A surface Rh atom (bonded to 9 Rh, and to Cl and Si of the adsorbate; 0.1 Å above the adsorbate-free surface's top heavy atom; one of 2 alike) beside reacted Si2Cl6 (split into 2 × Cl2Si (on Rh) and 2 × Cl (on Rh)) on bare Rh(111) (coverage 1.01 per nm²) was studied in PBEsol ΔSCF on r2SCAN+rVV10 geometries (remark: its lab check passed, but had no case like this; other products may be lower), where its binding energy Eb of the rhodium 3d5/2 level with respect to the Fermi energy after calibration to one experimental line equals 306.89 eV and its Rh 3d5/2 binding energy shift relative to the substrate peak equals -0.33 eV.